Simulation summary

Within r2SCAN+D4, HCuOF (No. 14) is found to have a maximum local spin moment of 0.719 μ_B.
A neutral Ti-on-Nb antisite (site 2 of 3) in Zr2TiNb3N6 (P3m1) (48-atom cell, from the pure elements) was studied in r2SCAN+SOC, where its formation enthalpy equals -0.82 eV.
Within r2SCAN+SOC, Hf substituting for Y in Y2CuSe (R-3m) (1 in 14) is found to have an average DOS within approximately ±0.4 eV of the Fermi level of 0.656 states/eV per atom.
Within hybrid DFT (HSE06), a neutral Ag monovacancy (13-fold site) in SnAg2 (No. 189) (27-atom cell, Sn-rich growth conditions) (remark: doubtful: it includes the strain energy of another functional's geometry) is found to have a formation enthalpy of 0.27 eV.